First-principles data

Task: estimate the PBEsol on HSE06 geometries result for As_Ga in zinc-blende GaAs (charge +1, spin 1/2, about Td symmetry, nucleus: As with 4 Ga at 2.45 to 2.46 Å, 3.94 Å from the atom with the most spin, mean of 12 alike) (remark: the isotropic part lacks core polarization; in a test radical the isotropic part was over 25% off the all-electron value).
Answer: ⁷⁵As isotropic hfcc 20.4 MHz and b(⁷⁵As) (anisotropic hf term, A∥ = a + 2b) 2.97 MHz